Compound & Symmetry & Method & Formation enthalpy [eV per atom] \\
\hline
Sm2DyAu3Sb4 & I-42d & r2SCAN & -0.97 \\
YbIr2Ge2 & P4/nmm & r2SCAN & -0.75 \\
KAs3O6 & I-4, No. 82 & HSE06 & -1.34 \\
Bi2In3O5F5 & P-1 & r2SCAN & -2.13 \\
Cd5Zn(SH)S5Cl & Pmn21, No. 31 & r2SCAN+rVV10 & -0.79 \\
RbPt8Si8 & P422, No. 89 & r2SCAN & -0.67 \\
Ba3V2O7 & I4/mmm, No. 139 & r2SCAN+U & -2.91 \\
L12 Pt3Ag & Pm-3m, No. 221 & r2SCAN & 0.00 \\